Calculated properties

compound, symmetry, case, functional, result
Cu2Sb-type manganese aluminum germanide, #129, "(100) slab, 9.6 Å thick", optB86b-vdW, magnetic moment 0.72 μB/atom
SrCd2PSb, #156, "(11-20) slab, 6.8 Å thick", vdW-DF-cx, ionization potential 3.95 eV